With r2SCAN shifted to the HSE06 gap, we obtain for Sr3Al2O6 (I4/mmm) a real part of the refractive index at 589 nm with the electric field perpendicular to c of 1.82 and a n (E ∥ c, λ = 589 nm) of 1.84. In experiments on Sr3Al2O6 (phase not stated), the refractive index is 1.728 (at 589 nm).